Computed values

We ran HSE on monoclinic Ac3GaO6 (No. 14) and found that its calculated bandgap is 5.05 eV.
When cubic HoIr3B (No. 221) is calculated with GGA-PBE (remark: 4f levels left out), the calculated bandgap is 0.00 eV.